Simulation summary

At the DFT-HSE06 level, Al on Zn's site near the interface of amorphous Al2O3 on amorphous InGaZn4O7 (3.8 Å into the amorphous InGaZn4O7 from interface 2, at a site bonded to 5 O) (remark: one site in one model; shallow levels aren't counted) shows a stable defect charge from VBM to CBM of amorphous InGaZn₄O₇ of 1 e.
According to transition-state theory on HSE06-D3(BJ)//r2SCAN+rVV10, the reaction O-H* + InCp → O-In* + CpH (first ligand exchange) on hydroxylated α-Al₂O₃(0001) (15.3 bridging OH nm⁻²) (1.37 nm² cell) (remark: r2SCAN+rVV10 missed its lab check on barriers) has a log10 of the number of barrier crossings per second per free site from the gas at 1 Torr and 100 °C of -6.2, a log10 of the number of barrier crossings per second per free site from the gas at 1 Torr and 200 °C of -4.5, a log10 of the number of barrier crossings per second per free site from the gas at 1 Torr and 300 °C of -3.4, a log10 of the number of barrier crossings per second per free site from the gas at 1 Torr and 400 °C of -2.6, a log10(kf/s⁻¹) at 100 °C starting from the adsorbed pre-reaction complex of -3.5 and a log10(kf/s⁻¹) at 200 °C starting from the adsorbed pre-reaction complex of -0.1.
According to DFT-PBEsol, rock-salt MgO with 1 Ga for Mg and 1 Li for Mg in 16 formula units (lowest arrangement found, stress-free, space group I4/mmm, pseudocubic axes a ≤ b ≤ c) (remark: the same calculation in PBEsol on the r2SCAN+rVV10 structure missed its lab check) has an a-axis high-frequency permittivity ε∞ of 3.26, a b-axis optical permittivity of 3.26 and a high-frequency dielectric constant along c of 3.26.
According to r2SCAN+rVV10, a slab model of the monoclinic Hf₀.₅Zr₀.₅O₂ (010) surface (P21/c, free-standing, 6 cation layers) (Hf and Zr in alternate planes, at +3% biaxial strain, bare) (remark: not checked against measurements) has an average metal–oxygen bond distance for surface O bonded to 2 cations of 2.01 angstrom, a Bader partial charge averaged over surface oxygen atoms bridging 2 cations of -1.25 e, an average metal–oxygen bond distance for surface O bonded to 4 cations of 2.26 angstrom and a Bader partial charge averaged over surface oxygen atoms bridging 4 cations of -1.38 e.
At the DFT-r2SCAN level, wurtzite ZnO with 8.33% Na and 8.33% Y on the cation sublattice (stress-free, one quasi-random Zn40Na4Y4O48 cell, lowest unconstrained path found for polarization reversal in 48 formula units) (remark: not checked against measurements) shows a polarization reversal barrier of 42.5 meV per formula unit.
At the harmonic transition-state theory on r2SCAN+rVV10//rev-vdW-DF2 level, the reaction Al(C2H5)3* → Al(C2H5)2* + C2H5* on Al-terminated γ-TiAl(110) precovered with 17.5 F per nm² (1.37 nm² cell) (remark: the same calculation in rev-vdW-DF2 missed its lab check on clean surfaces' barriers; the layer has a lower arrangement that the search missed; the barrier may be too high, as the path starts above the reactants' lowest state; the surface itself rearranges; the search may have missed a lower arrangement of the layer; may include a further rebuilding of the surface; any barrier to entering the layer is left out; the slab's lower magnetic state isn't used; may be too fast, as any rise to the separated fragments isn't counted) shows a base-10 logarithm of the reaction probability per incident gas molecule at 300 °C, if not blocked by the layer of -3.4.
According to HSE06 ΔSCF on r2SCAN geometries, a nearest-neighbor Sn_Si–Te_Si pair in Si (charge 0, atom: Te with 3 Si at 2.63 to 2.66 Å and 1 Sn at 2.85 Å, part of the defect) (remark: such values missed their lab check, which had only other elements; one k-point can split like atoms by about 0.3 eV; less sure, as charge may have moved towards the hole) has a Te 3d core-level binding energy shift relative to substitutional Te on the Si site in charge state +2 of -1.42 eV.
At the optB88-vdW//rev-vdW-DF2 level, Si2H6 adsorbed on Mo(321) precovered with 1.8 acac per nm² (1.67 nm² cell, acac: acetylacetonate) (remark: the same calculation in rev-vdW-DF2 missed its lab check on clean surfaces; an adsorbed state may be short-lived; only a state on top of the layer, and a chemisorbed one may have been missed; it may split as it lands; the layer has a lower arrangement that the search missed) shows a chemisorption or physisorption energy (negative if bound) of -0.53 eV.
According to DFT-r2SCAN, a Zn atom (bonded to 4 O; to 5 O without the defect; 2.24 Å from the defect) at an O vacancy (charge +2; the missing O was bonded to 1 In and 3 Zn; nearest metals Zn at 2.2 Å, In at 2.3 Å, Zn at 2.3 Å, Zn at 2.5 Å and Zn at 3.3 Å) in amorphous In-Zn oxide (In:Zn = 1:5) (remark: not checked against measurements; a learned potential made the glass; without the cell's charged background, about 0.2 eV higher per unit of positive charge; with the core hole its sign may differ) has an initial-state Zn 1s core-level binding energy shift relative to the Zn average in the defect-free film of 0.27 eV and an initial-state zinc 1s core-electron binding energy minus that of the same atom without the defect of 0.68 eV.
At the PBEsol on HSE06 geometries level, a nearest-neighbor N_C–S_C pair in 4H-SiC (4H polytype, charge 0, spin 1/2, on the hexagonal site of C and the quasi-cubic site of C, about Cs symmetry, nucleus: C with 4 Si at 1.84 to 1.89 Å, 1.84 Å from the atom with the most spin) (remark: probably depends on the cell's size) shows a net spin within the atom's Voronoi cell of 0.029 electrons.
At the DFT-PBEsol level, tetragonal (P42/nmc) ZrO₂ with Al on 12.5% of the cation sites and charge-compensating vacancies on 3.12% of the O sites, the dopants clustered on neighbouring sites (stress-free, Zr28Al4O62 cell) (remark: the same calculation in r2SCAN+rVV10 missed its lab check) shows an E − E_Pca2_1 of -12.5 meV per formula unit.
According to rev-vdW-DF2//r2SCAN+rVV10, the reaction SiH3(NiPr2) → SiH3* + NiPr2* (dissociative adsorption) on clean aluminum (111) surface (1.10 nm² cell) (remark: r2SCAN+rVV10 missed its lab check on barriers; a higher saddle may lie on the way; a lower path may exist) has a surface reaction barrier from the adsorbed reactant, E_act of 0.79 eV, a transition state energy with respect to the isolated reactants of 0.25 eV, an Ea,rev of 0.12 eV and an overall activation energy, largest rise from any state to a later one of 0.79 eV.